DFT results

When Gd2O3 (cubic, Ia-3) is measured, the density is 7.65 g/cm³ (theoretical density).
Q: What does DFT (PBEsol) give for A-type gadolinium(III) oxide?
A: The ρ is 8.677 g cm⁻³, the average nearest-neighbor distance is 2.299 Å, the a-axis lattice constant is 3.705 Å, the c is 5.835 Å and the shortest interatomic distance involving Gd is 2.229 Å.

Q: What does DFT (LDA) give for a sheet of ZrSnS4 (+1% biaxial strain in its plane)?
A: The ionization energy is 6.72 eV.